PBEsol predicts that a (100) slab of TlKS (space group P2_1/m, No. 11) (5.6 Å thick layer) has a surface formation energy of 0.19 J/m2. PBEsol gives a (001) slab of CoLaGe2 (space group Cmcm, No. 63) (10.5 Å thick layer) a surface formation energy of 1.32 J/m2. HISS gives a (11-20) slab of Sn3P4 (space group R-3m, No. 166) (6.1 Å thick layer) (remark: doubtful: it includes the strain energy of another functional's geometry) a surface formation energy of 0.57 J/m2. PET-MAD-S 1.6 (machine-learned potential) gives the (110) surface of Hf2MoPtSi2 (space group Pmn21) (9.7 Å film) a surface formation energy of 2.48 J/m2. r²SCAN+rVV10 predicts that the (001) surface of Ba2NiN2 (space group I4/mmm) (18.9 Å film) has a surface formation energy of 0.69 J/m2. PBEsol predicts that a (010) slab of AuMgSr (space group Pnma, No. 62) (8.9 Å thick layer) has a surface formation energy of 0.73 J/m2. r2SCAN gives a (010) slab of Sc6SiS5 (space group C2/m, No. 12) (16.5 Å thick layer) a surface formation energy of 1.10 J/m2. LDA predicts that a (11-20) slab of AlCrTiC (space group P-6m2, No. 187) (7.3 Å thick layer) (remark: doubtful: it includes the strain energy of another functional's geometry) has a surface formation energy of 3.02 J/m2. PBEsol+D3(BJ) gives a (11-20) slab of In4N3As (space group P3m1, No. 156) (3.7 Å thick layer) (remark: doubtful: it includes the strain energy of another functional's geometry) a surface formation energy of 0.98 J/m2. SevenNet-l3i5 (machine-learned potential) predicts that a (11-20) slab of RbCsO (space group R3m, No. 160) (6.2 Å thick layer) has a surface formation energy of 0.26 J/m2. r²SCAN+D4 gives a (11-20) slab of Ga2AgAu4La (space group R-3m, No. 166) (4.4 Å thick layer) a surface formation energy of 1.01 J/m2. EAM (force field) gives a (101) slab of PdCoZr4 (space group P4/mcc, No. 124) (8.3 Å thick layer) a surface formation energy of 1.65 J/m2. HISS gives the (010) surface of In2Ga2STe5 (space group Cm) (6.2 Å film) (remark: doubtful: it includes the strain energy of another functional's geometry) a surface formation energy of 0.32 J/m2. LDA predicts that a (100) slab of In2AsSb (space group P4/nmm, No. 129) (11.3 Å thick layer) (remark: doubtful: it includes the strain energy of another functional's geometry) has a surface formation energy of 0.51 J/m2. r²SCAN+SOC predicts that a (110) slab of AlRh2Mg (space group P4/mmm, No. 123) (8.5 Å thick layer) has a surface formation energy of 2.05 J/m2. PBEsol gives a (110) slab of AlZn3 (space group P4/mmm, No. 123) (11.8 Å thick layer) a surface formation energy of 1.11 J/m2. r²SCAN+SOC predicts that a (110) slab of AuRhNb (space group I4mm, No. 107) (7.1 Å thick layer) has a surface formation energy of 1.64 J/m2. WC predicts that a (11-20) slab of GaInTe (space group P3m1, No. 156) (10.4 Å thick layer) (remark: doubtful: it includes the strain energy of another functional's geometry) has a surface formation energy of 0.37 J/m2. BEEF-vdW predicts that a (010) slab of SnCd3K2P4 (space group Cm, No. 8) (4.3 Å thick layer) (remark: doubtful: it includes the strain energy of another functional's geometry) has a surface formation energy of 0.45 J/m2. PBEsol predicts that a (101) slab of NiNb4P (space group P4/mcc, No. 124) (3.8 Å thick layer) has a surface formation energy of 2.39 J/m2. SG4 predicts that a (10-10) slab of Mo3W4Nb2 (space group P-3m1, No. 164) (7.8 Å thick layer) has a surface formation energy of 3.57 J/m2. r2SCAN gives a (11-20) slab of Ni2Co3Ir (space group P3m1, No. 156) (7.7 Å thick layer) (remark: doubtful: it includes the strain energy of another functional's geometry) a surface formation energy of 2.41 J/m2. SevenNet-0+D3(BJ) (machine-learned potential) gives a (010) slab of GaAuSe2 (space group Pna2_1, No. 33) (8.5 Å thick layer) a surface formation energy of 0.31 J/m2. PBEsol predicts that the (11-20) surface of MgZr2N (space group R3m) (4.9 Å film) has a surface formation energy of 1.74 J/m2.